| Formula | System | Functional | Remark | Shortest Ni–Al bond length [Å] | max. Ni-Al bond distance [Å] | Minimum Ni–Ni bond length [Å] | max. Ni-Ni bond distance [Å] | Interatomic distance of the Ni-Ga bond (substrate to adsorbate) [Å] |
|---|---|---|---|---|---|---|---|---|
| bare NiAl (110) substrate | surface Ni atom (bonded to 6 Al and 4 Ni, and to Ga of the adsorbate; 0.2 Å below the adsorbate-free surface's top heavy atom) beside intact adsorbed GaEt3, at a coverage of 1.08/nm² | r2SCAN+rVV10 | at best metastable, as a reacted form is lower | 2.39 | 2.51 | 2.76 | 2.90 | 2.49 |